Relaxed structures from a DFT study of amorphous Ta60C15N25; melt-quenched

They can include metastable forms, forms that only their symmetry keeps from distorting, and reference structures, such as a clean host or a free molecule. Many lattices were held, and may come from another functional. Learned potentials proposed many of the starting structures, and made any amorphous part.

A cell of the glass (21 C, 35 N and 84 Ta atoms), relaxed in PBEsol with its volume free:
140
Lattice="12.2478 0 0 0 12.2478 0 0 0 12.2478" pbc="T T T"
Ta 9.867 5.881 0.018
Ta 5.141 3.895 0.087
Ta 1.782 1.877 0.361
N 1.706 3.941 0.381
Ta 2.781 5.702 0.408
N 9.145 7.898 0.402
Ta 10.09 0.106 0.532
C 11.42 1.919 0.456
N 2.216 10.017 0.55
C 6.609 5.351 0.66
N 6.706 8.391 0.75
N 4.343 11.573 0.732
N 4.204 8.473 0.772
Ta 0.174 10.299 0.804
C 6.384 2.175 1.048
Ta 7.976 3.81 0.972
Ta 11.995 4.059 1.004
Ta 4.25 1.394 1.226
N 8.213 11.817 1.288
C 11.45 6.071 1.478
Ta 8.173 9.677 1.592
Ta 6.219 11.855 1.63
N 0.513 8.259 1.708
Ta 7.812 6.784 1.757
Ta 10.69 8.086 1.769
Ta 2.541 8.357 1.97
Ta 2.736 11.322 2.085
Ta 12.221 0.828 2.162
Ta 2.604 3.84 2.353
Ta 5.457 8.403 2.427
Ta 5.198 5.431 2.451
C 3.067 6.067 2.514
Ta 9.82 2.578 2.569
N 10.185 0.557 2.684
Ta 0.851 6.343 2.919
Ta 10.586 10.797 2.968
Ta 6.222 2.751 3.088
Ta 10.224 5.498 3.144
C 4.096 2.303 3.193
Ta 8.267 0.114 3.557
Ta 2.167 1.42 3.637
N 8.404 6.191 3.725
Ta 0.021 3.395 3.803
Ta 0.319 9.132 3.796
N 8.744 10.256 3.817
N 8.148 2.2 3.889
Ta 4.919 0.365 4.051
Ta 9.18 8.209 4.066
N 6.231 4.684 4.176
C 2.072 8.122 4.213
C 2.81 11.775 4.151
Ta 6.705 10.058 4.262
Ta 3.72 6.887 4.415
Ta 3.638 9.869 4.449
C 0.123 1.377 4.456
C 11.928 5.448 4.514
N 5.274 8.414 4.534
Ta 8.273 4.166 4.656
Ta 6.716 6.755 4.715
Ta 0.609 11.593 4.899
N 6.709 12.032 5.041
Ta 3.718 2.895 5.248
Ta 1.636 5.113 5.459
N 9.089 0.077 5.614
Ta 11.701 7.202 5.721
Ta 10.055 10.328 5.767
Ta 10.695 1.218 5.935
Ta 7.568 1.57 5.886
C 3.69 4.927 5.89
C 12.154 9.702 5.937
Ta 10.778 4.35 6.05
N 9.824 8.223 6.139
N 9.266 2.861 6.201
Ta 2.938 12.192 6.25
Ta 1.045 2.355 6.315
Ta 5.758 4.332 6.278
Ta 1.869 8.961 6.392
Ta 5.356 8.584 6.595
N 3.687 10.178 6.613
Ta 5.613 11.334 6.619
N 7.13 7.525 6.652
Ta 8.909 6.465 6.752
N 1.365 6.882 6.883
C 3.033 1.889 7.036
Ta 3.5 6.561 7.337
N 10.973 6.215 7.447
C 6.701 2.67 7.467
Ta 12.113 11.286 7.598
Ta 4.999 1.452 7.706
Ta 0.515 5.06 7.815
N 10.701 0.707 7.909
Ta 8.431 3.761 7.905
C 9.981 10.52 7.913
Ta 3.178 3.803 7.975
N 6.087 9.991 8.098
N 4.853 5.071 8.24
Ta 6.519 6.286 8.201
Ta 10.598 8.457 8.267
N 1.338 9.333 8.346
N 1.164 3.199 8.485
Ta 2.884 10.638 8.592
Ta 11.505 2.369 8.715
N 8.491 5.735 8.709
Ta 8.148 9.995 8.8
Ta 2.018 1.26 8.866
Ta 1.271 7.297 9.189
N 9.802 3.358 9.336
Ta 5.865 3.529 9.264
N 3.349 7.614 9.309
Ta 10.541 5.335 9.403
Ta 5.168 8.578 9.438
N 9.042 8.356 9.566
Ta 5.629 11.588 9.647
Ta 10.095 11.931 9.642
N 5.655 1.445 9.717
N 1.426 11.712 9.667
Ta 3.98 5.77 10.09
C 11.668 7.861 10.077
Ta 0.433 9.939 10.136
C 6.152 6.813 10.214
C 4.06 10.268 10.343
Ta 1.118 4.166 10.528
N 6.711 9.861 10.466
Ta 3.848 2.115 10.62
Ta 7.502 5.177 10.68
N 1.882 6.136 10.817
Ta 0.129 0.618 10.947
C 8.92 0.911 11.04
Ta 7.701 8.162 11.119
Ta 6.965 1.726 11.31
C 11.487 4.84 11.289
Ta 2.959 8.603 11.303
Ta 10.264 9.11 11.256
Ta 9.969 2.747 11.351
C 11.212 11.073 11.374
Ta 7.869 11.315 11.416
Ta 2.856 11.615 11.436
Ta 0.316 7.12 11.985
Ta 5.38 9.948 12.109
Ta 5.38 6.918 12.199

A cell of the glass (21 C, 35 N and 84 Ta atoms), relaxed in PBEsol with its volume free:
140
Lattice="12.2212 0 0 0 12.2212 0 0 0 12.2212" pbc="T T T"
Ta 5.166 1.132 0.007
Ta 7.467 6.031 0.02
N 11.705 2.478 0.197
N 4.027 11.693 0.23
C 0.952 11.763 0.246
Ta 3.067 3.251 0.279
N 4.74 9.179 0.333
Ta 10.012 3.897 0.419
C 8.599 8.099 0.423
Ta 2.639 10.165 0.451
Ta 0.428 7.943 0.94
C 5.114 3.195 1.005
N 7.437 10.535 0.988
Ta 2.052 5.769 1.114
N 8.903 2.199 1.164
C 11.954 5.569 1.174
Ta 9.542 10.207 1.166
Ta 9.915 6.708 1.376
Ta 7.842 0.411 1.545
C 8.583 5.105 1.535
N 11.71 9.758 1.451
Ta 5.469 10.852 1.576
Ta 0.461 3.453 1.675
N 6.264 7.034 1.712
Ta 7.229 3.422 1.78
Ta 5.082 5.277 1.9
N 2.226 8.774 1.888
Ta 11.997 11.762 2.037
C 9.912 12.173 2.041
N 5.848 0.592 2.11
N 2.397 2.588 2.09
Ta 4.364 8.064 2.108
Ta 7.531 8.707 2.417
Ta 4.384 1.986 2.669
C 3.369 6.201 2.788
N 3.389 0.104 2.931
N 9.526 9.049 2.945
N 11.931 1.919 2.969
Ta 9.887 1.836 3.144
Ta 2.697 10.477 3.14
Ta 1.619 1.167 3.305
N 6.724 4.832 3.295
Ta 11.896 5.894 3.368
Ta 11.534 9.078 3.361
Ta 2.652 4.211 3.64
Ta 9.001 4.824 3.562
Ta 1.851 7.541 3.589
C 7.135 10.564 3.618
Ta 9.36 11.162 3.963
Ta 6.704 6.757 4.113
Ta 6.748 0.401 4.217
N 10.845 4.279 4.153
Ta 5.223 9.577 4.216
Ta 9.443 7.605 4.445
N 1.261 9.312 4.391
Ta 5.557 3.748 4.56
N 5.095 1.687 4.69
Ta 4.091 6.637 4.77
N 8.726 0.846 4.874
Ta 0.007 3.022 4.855
Ta 0.496 11.065 4.945
C 2.156 2.122 4.986
Ta 3.727 0.147 5.073
N 8.594 4.644 5.544
C 3.776 4.687 5.5
Ta 7.678 9.554 5.525
N 2.262 7.335 5.814
Ta 10.572 0.842 5.92
C 7.82 7.342 5.905
Ta 2.958 9.366 5.89
Ta 8.331 2.667 5.993
Ta 1.653 5.325 6.023
Ta 10.523 5.337 6.023
Ta 0.057 7.879 6.039
C 2.309 11.352 6.335
Ta 3.331 2.891 6.54
Ta 10.551 10.232 6.476
Ta 1.246 0.96 6.602
N 0.063 4.221 6.745
Ta 5.876 7.912 6.69
Ta 5.542 10.845 6.699
Ta 5.696 1.561 6.763
N 11.952 11.724 6.874
Ta 8.122 11.941 6.925
Ta 7.71 5.471 7.144
Ta 4.919 5.228 7.312
N 10.933 6.92 7.409
N 8.713 9.953 7.42
Ta 10.807 3.016 7.58
Ta 9.105 7.917 7.559
N 4.852 3.246 7.895
Ta 1.177 10.314 7.902
C 8.693 3.439 8.011
N 4.512 7.046 7.991
Ta 2.137 7.32 8.001
N 2.157 5.244 8.135
Ta 3.515 12 8.053
N 2.468 1.577 8.228
Ta 1.326 3.271 8.369
Ta 12.163 5.603 8.426
Ta 4.098 8.964 8.685
Ta 11.708 0.436 8.778
Ta 6.685 3.389 8.83
N 8.473 6.453 8.926
Ta 7.07 9.791 8.853
Ta 11.603 8.322 8.97
Ta 9.01 1.472 9.087
C 8.021 11.765 9.109
Ta 9.845 10.649 9.339
Ta 6.147 0.522 9.359
Ta 6.439 6.875 9.441
C 2.794 10.604 9.522
Ta 3.851 2.317 9.578
C 12.18 10.59 9.592
Ta 9.218 4.615 9.767
N 2.975 7.417 9.974
N 0.736 4.433 10.146
C 5.603 8.752 10.123
Ta 2.564 5.294 10.201
Ta 11.629 2.87 10.39
Ta 1.687 8.938 10.435
N 5.769 2.318 10.506
N 7.278 4.542 10.556
Ta 9.287 7.59 10.57
Ta 1.682 12.216 10.589
Ta 4.699 10.736 10.734
C 9.616 2.66 10.82
C 11.819 8.119 11.147
Ta 11.839 5.979 11.215
Ta 7.763 11.518 11.25
N 2.844 1.686 11.281
Ta 5.391 4.312 11.348
Ta 7.669 2.361 11.434
C 9.819 11.031 11.399
Ta 4.336 7.386 11.475
C 9.698 5.788 11.563
Ta 11.767 10.306 11.641
Ta 6.815 8.96 11.828
N 3.722 5.377 12.083
Ta 10.218 0.915 12.164

A cell of the glass (21 C, 35 N and 84 Ta atoms), relaxed in PBEsol with its volume free:
140
Lattice="12.2552 0 0 0 12.2552 0 0 0 12.2552" pbc="T T T"
C 2.83 9.629 0.046
C 5.38 11.493 0.034
Ta 0.636 9.646 0.078
Ta 4.98 9.436 0.188
C 10.153 2.905 0.3
Ta 7.504 5.4 0.271
Ta 0.058 2.802 0.399
N 7.884 0.752 0.471
Ta 0.452 5.644 0.543
Ta 2.686 7.568 0.73
C 11.073 8.774 0.895
Ta 9.964 0.877 1.032
Ta 7.671 10.817 1.133
Ta 5.107 3.827 1.286
Ta 9.925 7.079 1.337
N 6.637 8.766 1.262
Ta 0.639 0.025 1.366
Ta 5.427 6.88 1.411
N 7.435 3.652 1.464
N 5.199 1.761 1.591
Ta 3.044 1.858 1.645
C 2.807 12.097 1.878
N 12.041 4.02 2.011
Ta 5 12.013 2.084
Ta 9.888 3.995 2.167
N 1.495 6.443 2.173
Ta 2.639 10.061 2.171
Ta 10.642 10.582 2.192
Ta 7.203 1.619 2.302
C 0.568 10.289 2.345
N 3.34 3.639 2.498
Ta 0.197 8.115 2.461
N 11.201 0.244 2.689
N 8.691 9.859 2.717
N 5.4 5.264 2.84
Ta 3.198 5.586 2.904
Ta 11.812 2.13 3.191
Ta 7.121 8.578 3.272
Ta 7.24 4.345 3.439
Ta 12.206 5.451 3.444
N 10.878 7.155 3.363
Ta 7.985 11.434 3.987
Ta 2.552 0.088 4.056
N 6.707 2.616 4.206
Ta 3.536 8.38 4.151
Ta 9.917 8.965 4.225
Ta 2.626 2.944 4.273
Ta 9.194 6.323 4.254
N 0.629 3.381 4.461
C 9.058 4.221 4.526
Ta 5.161 10.481 4.455
Ta 0.708 9.819 4.623
Ta 5.706 6.335 4.653
Ta 5.702 0.971 4.814
N 3.598 6.279 4.767
Ta 8.669 2.122 4.911
C 5.659 8.445 4.944
Ta 10.728 11.891 4.924
C 10.804 1.755 5.092
N 4.401 2.78 5.291
Ta 10.972 3.927 5.435
C 0.856 11.807 5.387
N 4.069 11.976 5.54
N 12.229 5.644 5.55
Ta 1.719 6.741 5.55
N 6.676 11.471 5.582
Ta 0.67 1.72 5.834
C 2.363 8.784 5.897
N 9.66 7.719 5.954
Ta 3.693 4.684 6.126
Ta 7.526 7.991 6.341
Ta 6.138 3.184 6.406
Ta 8.347 4.896 6.64
Ta 2.65 10.786 6.555
Ta 3.606 1.427 6.719
Ta 8.07 0.047 6.899
C 2.241 2.979 6.926
Ta 4.508 8.514 6.929
Ta 11.117 6.647 7.003
C 10.167 11.64 6.977
Ta 10.254 9.472 7.085
Ta 5.443 11.168 7.23
Ta 10.479 1.572 7.285
N 11.854 3.102 7.268
Ta 0.987 4.639 7.279
N 6.427 9.22 7.517
Ta 0.096 11.616 7.477
N 0.996 6.657 7.585
Ta 0.98 8.662 7.562
N 7.647 6.567 7.749
Ta 5.629 5.757 7.83
C 6.877 4.111 8.292
Ta 10.612 4.281 8.521
N 4.072 10.203 8.491
Ta 2.863 6.402 8.639
N 4.742 7.455 8.61
Ta 0.97 2.018 8.718
Ta 8.225 2.573 8.669
Ta 3.415 3.513 8.74
C 1.519 10.559 8.66
Ta 5.656 1.285 8.764
C 6.887 11.674 8.785
C 11.562 0.746 9.032
Ta 3.016 12.149 9
Ta 7.612 9.657 9.135
Ta 9.945 11.592 9.106
C 9.805 9.435 9.312
Ta 8.09 5.566 9.545
N 4.342 5.185 9.619
Ta 11.945 9.526 9.661
Ta 10.272 7.366 9.944
N 4.497 2.349 10.129
N 9.235 3.696 10.093
Ta 2.794 9.408 10.086
Ta 5.254 11.001 10.13
Ta 0.678 4.376 10.222
C 6.963 2.016 10.314
Ta 5.874 3.994 10.421
Ta 1.022 7.246 10.438
C 1.963 0.831 10.523
Ta 10.607 1.985 10.506
Ta 5.275 7.037 10.552
N 5.975 9.033 10.563
Ta 0.318 11.923 10.577
Ta 7.892 0.071 10.685
N 3.129 7.341 10.716
N 11.739 6.124 10.964
Ta 2.786 2.53 11.258
N 8.004 10.325 11.385
Ta 10.235 4.819 11.514
Ta 3.259 5.299 11.547
C 8.954 6.546 11.494
Ta 7.638 8.232 11.711
Ta 10.002 9.877 11.653
Ta 5.436 1.319 11.768
Ta 8.119 2.784 11.873
N 11.706 0.864 12.037
Ta 3.053 11.751 11.966
N 5.385 5.39 12.057
N 1.67 4.077 12.172
